compound, space group, method, bulk-to-shear modulus ratio, longitudinal speed of sound [km/s], v_t [km/s], mean sound velocity v_m [km/s], θ_D [K], amorphous limit of the lattice thermal conductivity [W/(m·K)]
Mg(BF4)2 (magnesium fluoroborate), C2/m, r2SCAN+rVV10, 1.04, 4.58, 2.97, 3.26, 436, 1.2